DFT results

Task: estimate the self-consistent phonons (a learned potential corrected by r²SCAN, on DFT's structure as the potential relaxed it when warm) result for Pd6BH2 [C2/m] (temperature: 300).
Answer: lowest static frequency in the superlattice at 300 K by SCPH in a potential corrected to r2SCAN 39 cm⁻¹, static frequency of the softest mode that doubles the cell at 300 K by SCPH in a potential corrected to r2SCAN 43 cm⁻¹, static frequency of the lowest optical mode at Γ at 300 K by SCPH in a potential corrected to r2SCAN 86 cm⁻¹, anharmonicity σ, with zero-point motion, at 300 K by SCPH in a potential corrected to r2SCAN 0.62, volume at 300 K by SCPH in a potential corrected to r2SCAN 11.62 Å³ per atom and vibrational free energy at 300 K by SCPH in a potential corrected to r2SCAN -0.6 meV per atom